First-principles data

1. N vacancy with added F near the interface of pseudomorphic Al0.25Ga0.75N on GaN(0001), 1.6 Å deep in GaN, interface 1, Ga-face (0001) GaN/Al$_{0.25}$Ga$_{0.75}$N: TASK (remark: one site in one model; shallow levels aren't counted) equilibrium trap charge state with the Fermi level at E$_v$ of GaN 2 e, most stable defect charge when the Fermi energy is at the bottom of the GaN conduction band 0.00 e
2. amorphous In-Ga mixed oxide with a molar In-to-Ga ratio of 1:5, O atom (neighbours Ga at 1.94 Å (which has 3 O), Ga at 1.97 Å (5 O), In at 2.22 Å (6 O), In at 2.34 Å (5 O); 2.84 Å from the defect) at an O vacancy (charge +1; the missing O was bonded to 1 In and 2 Ga; nearest metals Ga at 1.5 Å, Ga at 2.5 Å, In at 2.6 Å, In at 3.4 Å and Ga at 3.6 Å): HSE06 on r²SCAN geometries (remark: not checked against measurements; a learned potential made the glass; this form is never the stable one in HSE06) contact hyperfine parameter for O-17 -78.6 MHz, oxygen-17 principal hyperfine parameter A of smallest magnitude -69.6 MHz, principal ¹⁷O hyperfine coupling constant of intermediate magnitude -70.0 MHz, ¹⁷O hyperfine tensor eigenvalue of greatest magnitude -96.3 MHz
3. an isolated pair of neutral He and Au atoms, lowest electronic state found, relative to the separate atoms: scalar-relativistic CCSD(T) (remark: not checked against measurements) interaction potential at an internuclear distance of 2.4 Å 0.165 eV, interaction potential at an internuclear distance of 2.6 Å 0.087 eV, interaction potential at an internuclear distance of 2.8 Å 0.041 eV
4. reaction Mo(CH2CHCH2)Cp(CO)2* → Mo(CH2CHCH)Cp(CO)2* + H* on Mo(110) precovered with 4.6 H per nm², periodic surface cell of 1.75 square nanometres: harmonic transition-state theory on optB88-vdW//rev-vdW-DF2 (remark: the same calculation in rev-vdW-DF2 missed its lab check on clean surfaces' barriers; may be too fast, as any rise to the separated fragments isn't counted) log₁₀ of the reaction probability per gas-surface collision at 300 °C, without blocking by the layer 0.0
5. ferroelectric LiNbO$_3$, titanium at an interstitial site ($\mathrm{Ti_{i}}$): DD-RSH-CAM (remark: a lower state may be missing; less sure for a partly filled d or f shell; the guest may have taken a host atom's site; this method missed its lab check) transition level (4+/3+) above E$_v$ 4.12 eV, transition level (4+/3+) below E$_c$ 2.17 eV, triple donor level (3+/2+) above E$_v$ 5.32 eV, triple donor level (3+/2+) below E$_c$ 0.98 eV
6. ZnInGaO$_4$ (R3m), substitutional vanadium impurity at the zinc site: DFT-HSE06 (remark: a further charge may be stable; this method missed its lab check) highest thermodynamically stable charge state 3 e, lowest stable net charge 0.00 e
7. an isolated pair of neutral O and Hg atoms, lowest electronic state found, the interaction energy over the bare nuclei's repulsion: scalar-relativistic r²SCAN (remark: not checked against measurements) screening function at r = 0.5 Å 0.0537, screening function at r = 0.6 Å 0.0354, screening function at r = 0.7 Å 0.0237, screening function at r = 0.8 Å 0.0160, screening function at r = 0.9 Å 0.0109, screening function at r = 1 Å 0.00737
8. gaseous VCl4: ωB97X-D3(BJ) electric dipole moment 0.00 D
9. •Si≡SiO2 dangling-bond center close to the interface between SiO$_2$ and (110)-oriented Si$_{0.75}$Ge$_{0.25}$ biaxially strained to Si, 1.4 Å into the amorphous SiO2 from interface 1, total charge +1, reaction: Si-H + H on an anion → bare Si + H2: HISS (remark: one path at one site in one model; the same calculation in HSE06 missed its lab check) energy of the initial structure minus the summed energies of a lone neutral dangling bond, a gas-phase H$_2$ molecule and a hole at the Si$_{0.75}$Ge$_{0.25}$ VB maximum -0.73 eV, saddle-point energy referenced to the lone neutral dangling bond, a free H$_2$ molecule and a hole at the Si$_{0.75}$Ge$_{0.25}$ VBM -0.17 eV, energy of the final state with respect to the bare neutral dangling bond, a free H$_2$ molecule and a hole at the Si$_{0.75}$Ge$_{0.25}$ valence band maximum -0.58 eV
10. Au (Fm-3m), jump of one solute Sn atom into a neighboring Au vacancy, 2.92 Å jump with fractional vector 0, 0.5, 0.5: RPBE + a wind-force scattering model (remark: the same calculation in r2SCAN missed its lab check) electron-wind coefficient K = Z*$_{wind}$ ρ for current along the jump (negative for a push along the electron flow) -320 μΩ-cm
11. reaction AsCl$_3$(g) + e⁻ → AsCl$_2$⁺(g) + Cl⁻(g) + e⁻: CCSD(T)//ωB97X-D3(BJ) (remark: not checked against measurements) thermochemical threshold at 0 K 8.21 eV
12. diamond cubic Si (Fd-3m), W on Si's site, in its lowest form at each charge: DFT-r2SCAN one third of the trace of the isotropic elastic dipole tensor, Tr(P)/3, in the 0 charge state (positive if the defect expands the lattice) 3.7 eV
13. the product complex of the gas-phase ligand exchange SiH2Cl2 + Al(C2H5)3 → SiHCl2CH2CH3 + AlH(C2H5)2, singlet: PW6B95-D3(BJ)//ωB97X-D3(BJ) (remark: not checked against measurements) relative enthalpy ΔH at 298 K (isolated reactants taken as zero) -66.7 kJ mol⁻¹
14. Al–Xe pair (neutral atoms, isolated), lowest-energy state found, zero impact parameter, as a function of c.m. collision energy: scalar-relativistic r²SCAN (remark: not checked against measurements) distance of closest approach at 1 eV 2.462 Å, distance of closest approach at 3 eV 2.137 Å, distance of closest approach at 10 eV 1.778 Å, distance of closest approach at 30 eV 1.451 Å, distance of closest approach at 100 eV 1.083 Å, distance of closest approach at 300 eV 0.803 Å
15. aqueous reaction H2O2 + H10Si5 (SMILES [SiH2]1[SiH2][SiH2][SiH2][SiH2]1) → H2O + H10OSi5 (SMILES O1[SiH2][SiH2][SiH2][SiH2][SiH2]1), un-ionized molecules at 1 M in pure water, without explicit solvation: LC-ωPBE-D3(BJ)/SMD//B3LYP-D4 (remark: checked against only a few measurements) change in Gibbs energy on reaction at 25 °C -477.9 kJ mol⁻¹
16. dissociative electron attachment to gas-phase WH producing W⁻ and H: CCSD(T)//ωB97X-D3(BJ) (remark: not checked against measurements) thermochemical threshold at 0 K 1.71 eV
17. 4H-SiC (P63mc), interstitial H next to interstitial O, 4H polytype, charge +1, Cs symmetry, local vibrational mode: the highest of 7, mainly a stretch of C-H: DFT-r2SCAN 1D anharmonic fundamental frequency along this mode 2906 1/cm, anharmonic wavenumber of the first overtone 5679 1/cm, anharmonic fundamental wavenumber with deuterium substituted for hydrogen 2153 1/cm, anharmonic isotopic frequency ratio ν_H/ν$_D$ 1.350, anharmonic frequency shift relative to the harmonic value -4.4 %
18. Al(N(CH3)2)2(CH3O) adsorbed on Al-terminated Al3Ta(110): rev-vdW-DF2 adsorbate Al–O bond length 1.86 Å, adsorbate C–O bond length 1.43 Å
19. bare (111)-oriented copper surface, Cl atom (bonded to B) of intact adsorbed BCl2, adsorption density 1.14 nm⁻²: r²SCAN on r²SCAN+rVV10 geometries initial-state Bader charge of Cl (no core hole) -0.69 e, final-state Bader charge of Cl, including the core-hole charge -0.08 e, Bader electrons gained by the adsorbate upon core-hole creation (overestimates the charge transfer) 0.66
20. Co (0001), bare, MoCl5 adsorbed on a full inhibitor layer of acetylacetone (enol) (bound by Hacac → C5H7O2* + ½ H2; 2.7 per nm²), 1.47 nm² periodic slab model: r²SCAN+rVV10 (remark: not checked against measurements; the adsorbed precursor is ionized, so this holds only at about one per cell; the inhibitors move aside, over an unknown barrier) E$_{ads}$ of the molecule (negative = bound) -2.09 eV
21. the gas-phase reaction Cu(iPr-amd) → Cu + iPr-amd, iPr-amd: N,N'-diisopropylacetamidinate: rev-vdW-DF2//PBE0-D3(BJ) (remark: not checked against measurements) Δ$_r$H(298 K) 253.6 kJ mol⁻¹
22. TiAl$_3$ (I4/mmm), V_Al–B complex, most stable Al vacancy site, B with 4 Ti and 8 Al neighbors: DFT-r2SCAN B vibrational energy ħω (lowest of three modes, frozen host lattice) 13 meV, ħω_2 of B in the frozen host (ω$_1$ ≤ ω$_2$ ≤ ω$_3$) 39 meV, ħω_max of the three B modes (fixed host) 39 meV
23. free-standing (010) slab of monoclinic (P21/c) Hf$_{0.5}$Zr$_{0.5}$O$_2$ with 6 cation layers, ordering: alternating Hf/Zr planes, surface substitution: O → NH, 2 per face per cell, cell area: 27 Å²: r²SCAN+rVV10 (remark: not checked against measurements) mean cation–O bond length for 4-coordinate O at the surface 2.24 Å, average Bader charge of 4-fold coordinated surface O -1.38 e
24. the head-to-tail 90° domain wall on (011) in polar orthorhombic (Pca21) Hf0.75Zr0.25O2, a twin that exchanges b and c, by the operation (a,c,-b), cations ordered with one Zr in each 12-atom cell: HSE06 on r²SCAN+rVV10 geometries (remark: not checked against measurements) calculated band gap E$_g$ (of a single domain, on the supercell's k-mesh) 5.8 eV, calculated band gap E$_g$ (with the walls, on the supercell's k-mesh) 5.3 eV, ΔE$_v$ (relative to single domain) 0.07 eV, ΔE$_c$ relative to a single domain -0.40 eV, size of the potential step across the wall 0.42 eV
25. monoclinic Hf$_{0.5}$Zr$_{0.5}$O$_2$, space group P21/c, anion-doped with nitrogen (3.12% of anion sites) and containing 1.56% compensating oxygen vacancies, epitaxial constraint: polar phase (001), biaxial strain 0%, orientation of lowest energy for this phase, 1 SQS, Hf$_{16}$Zr$_{16}$O$_{61}$N$_2$: r²SCAN+rVV10 (remark: not checked against measurements) direction-averaged clamped-strain static permittivity 18.4, clamped out-of-plane static dielectric constant with the long axis normal to the film and the 2-fold axis in-plane 15.9, mean optical dielectric constant 4.83, lowest eigenvalue of the clamped static dielectric tensor 15.5, median principal value of the static relative permittivity tensor, constant strain 19.7, largest eigenvalue of the static dielectric tensor at fixed strain 20.0
26. gaseous Fe(CO), name: carbonyliron: PBE0-D3(BJ)//ωB97X-D3(BJ) (remark: the triplet is spin-contaminated, so the true gap may differ much; a ground state's spin is unsure; the neutral has a lower form) triplet energy relative to the quintet (without ZPE) 0.11 eV
27. gas-phase DEA channel CF$_3$CF$_2$CH$_3$ + e⁻ → C$_2$F$_5$⁻ + CH$_3$, parent molecule: 1,1,1,2,2-pentafluoropropane: PBE0-D3(BJ)//ωB97X-D3(BJ) (remark: not checked against measurements) thermochemical threshold at 0 K 2.44 eV
28. AlN, layered hexagonal, buckling suppressed by constraint, cation-site dopants Zn (8.33%) and Si (8.33%), fully relaxed, single Al$_{40}$Zn$_4$Si$_4$N$_{48}$ SQS: DFT-r2SCAN (remark: not checked against measurements) lattice constant a 3.287 Å, c-axis lattice parameter 4.180 Å
29. YAgPb (P-62m), crystal structure from r2SCAN: DFT-r2SCAN average carrier speed at the Fermi level 3.63 ×10⁵ m/s
30. (0001) surface of β-Si$_3$N$_4$ bearing 6.0 NH$_2$ and 6.0 NH per square nanometer, band of the Si-N stretch of NH2 bonded to Si (mixed with the motion of the slab's own bonds; 2 modes per cell) at the reacting site before the step N-H* + SiMe2(NMe2)2 → N-SiMe2(NMe2)* + HNMe2, slab model with a cell area of 1.5 nm²: rev-vdW-DF2 (remark: such values missed their lab check in r2SCAN+rVV10) harmonic freq. (intensity-weighted avg.) 811 1/cm
31. gas-phase abstraction from TaBr$_5$ by CH$_3$ to form TaBr$_4$ and CH$_3$Br: ωB97M-V//ωB97X-D3(BJ) Eckart-barrier tunneling enhancement factor at the highest saddle point at 100 °C 1.1, Eckart-barrier tunneling enhancement factor at the highest saddle point at 200 °C 1.1, Eckart-barrier tunneling enhancement factor at the highest saddle point at 300 °C 1.1, Eckart-barrier tunneling enhancement factor at the highest saddle point at 400 °C 1
32. gaseous MoCl6⁻, doublet, anion of: molybdenum hexachloride: ωB97X-D3(BJ) center-to-ligand d$_{min}$(Mo–Cl) 2.310 Å, longest centre–ligand distance r$_{max}$(Mo–Cl) 2.325 Å, smallest Cl–Mo–Cl valence angle 89 deg, maximum Cl–Mo–Cl valence angle 180 deg